{"formula": "NO adsorbed on Ru(0001) precovered with 1.9 chd per nm²", "case": "1.59 nm² cell, chd: 1,3-cyclohexadiene", "xc": "rev-vdW-DF2", "remark": "this method missed its lab check on clean surfaces", "E_ad (negative = bound) [eV]": -3.05}
{"formula": "Si3H8 coadsorbed with a pre-existing CH3CH(CH3)O adlayer (4.4 per nm²) on Si-terminated C54-TiSi2(111)", "case": "1.36 nm² cell", "xc": "RPBE//rev-vdW-DF2", "remark": "the same calculation in rev-vdW-DF2 missed its lab check on clean surfaces; the surface itself rearranges; the layer rearranges into a lower form than its reference; an adsorbed state may be short-lived; it may split as it lands; the search may have missed a lower arrangement of the layer", "E_ad (negative = bound) [eV]": 0.19}
{"formula": "BCl3 on F/H-terminated GaN(10-10) (one F atop every surface Ga, one H atop every surface N)", "case": "coverage 1.01 per nm², intact", "xc": "HSE06-D3//r2SCAN+rVV10", "remark": "not checked against measurements; at best metastable, as a reacted form is lower in r2SCAN+rVV10", "energy of adsorption, negative when adsorption is favorable [eV]": -0.53}
{"formula": "Sn(NMe2)4 adsorbed on fluorinated anatase TiO2(101), with 5.2 terminal F and 5.2 bridging F per nm²", "case": "coverage 0.86 per nm², intact", "xc": "rev-vdW-DF2//r2SCAN+rVV10", "remark": "not checked against measurements; the gap nearly closes, so it's sensitive to the cell and method; at best metastable, as a reacted form is lower in r2SCAN+rVV10", "energy of adsorption, negative when adsorption is favorable [eV]": -1.20}
{"formula": "BCl3/InAs(110) adsorption system with a bare substrate", "case": "coverage 0.64 per nm², intact", "xc": "ωB97M-V//r2SCAN+rVV10", "remark": "the same calculation in r2SCAN+rVV10 missed its lab check", "energy of adsorption, negative when adsorption is favorable [eV]": -1.15}
{"formula": "NF3 on Si0.5Ge0.5(100) whose Si–Ge dimers carry OH on Si and H on Ge, alternating sides along the row", "case": "coverage 0.82 per nm², intact", "xc": "r2SCAN+rVV10", "remark": "not checked against measurements; one random arrangement of the alloy; at best metastable, as a reacted form is lower in r2SCAN+rVV10", "energy of adsorption, negative when adsorption is favorable [eV]": -0.25}
{"formula": "O3 adsorbed on diamond(111), with one H on each top C atom", "case": "coverage 1.14 per nm², intact", "xc": "rev-vdW-DF2//r2SCAN+rVV10", "remark": "not checked against measurements; the gap nearly closes, so it's sensitive to the cell and method", "energy of adsorption, negative when adsorption is favorable [eV]": -0.57}
{"formula": "Rh(CH2CHCH2)3 on O-precovered Rh(211) (7.9 O/nm²)", "case": "1.78 nm² cell", "xc": "rev-vdW-DF2", "remark": "this method missed its lab check on clean surfaces", "E_ad (negative = bound) [eV]": -1.94}
{"formula": "AlH2Cl on Al-terminated Ni2Al3(10-11)", "xc": "rev-vdW-DF2", "remark": "this method missed its lab check", "E_ad (negative = bound) [eV]": -2.32, "E_form (ref. Al(s), HCl(g), H2(g)) [eV]": -2.50}
{"formula": "AlMe2(OiPr) adsorbed on Si(100)-(2×1), with one NH2 and one H on each dimer, and every NH2 on the same side of the row", "case": "coverage 0.85 per nm², intact", "xc": "RPBE-D3//r2SCAN+rVV10", "remark": "not checked against measurements; counts from the monomer, though the vapour can be largely dimers", "energy of adsorption, negative when adsorption is favorable [eV]": -1.38}
{"formula": "Ru(EtCp)2 adsorbed on bare monoclinic HfO2(001)", "case": "coverage 0.95 per nm², intact", "xc": "rev-vdW-DF2//r2SCAN+rVV10", "remark": "not checked against measurements; partly dissociated, with a bond stretched by over 18%; the surface is metastable, as it has a lower form; a bond of the surface opens", "energy of adsorption, negative when adsorption is favorable [eV]": -0.81}
{"formula": "Al(CH3CH(CH2)CH3)2(acac) adsorbed on Al/Cu-terminated θ-CuAl2(101)", "case": "acac: acetylacetonate", "xc": "r2SCAN+rVV10//rev-vdW-DF2", "remark": "the same calculation in rev-vdW-DF2 missed its lab check", "E_ad (negative = bound) [eV]": -1.32, "formation energy taking Al(s), CH4(g), H2O(g) and H2(g) as the reference states [eV]": 8.45}